According to rev-vdW-DF2, MoO2F2* dissociation to MoO2F* + F* on Al/Mo(110) with 14.3 Al atoms/nm² (1.12 nm² cell) (remark: this method missed its lab check on clean surfaces' barriers) has an apparent activation barrier, referenced to the gas-phase reactant of -3.24 eV and a change in transition-state energy from the clean surface, with both energies relative to the gas of 0.36 eV.